DFT results

compound	symmetry	functional	energy of formation [eV per atom]
CrCuRbTe2	#119	DFT (r2SCAN)	-0.59